{"compound": "Al4As3Sb", "space_group": "Cm", "system": "+4.5% biaxial strain in the (010) plane", "method": "DFT-LDA", "electron effective mass m* [m0]": 0.08}